Simulation summary

At the ωB97M-V/SMD//B3LYP-D4 level, HF2⁻ attack on a SiF3-OSiH3 cluster representing SiO2 with Si–O bond rupture in aqueous medium (4 further explicit waters, etchant at 1 mol/L, associative path) (remark: this method missed its lab check) shows a reactant complex (RC) electronic energy relative to infinitely separated reactants of -33.5 kJ mol⁻¹, an electronic energy of the first saddle point (Si–F bond making with H transfer) relative to the separated-reactant asymptote of -27.6 kJ mol⁻¹, an electronic energy of the first intermediate (adduct) relative to the separated reactants of -84.5 kJ mol⁻¹, an electronic energy of the second transition state relative to the separated reactants (Si-F forms and 3 H transfers) of -60.4 kJ/mol, an INT2 (adduct) electronic energy relative to infinitely separated reactants of -117.7 kJ mol⁻¹ and a relative electronic energy of TS3 (Si-O scission, separated reactants set to zero) of -88.6 kJ mol⁻¹.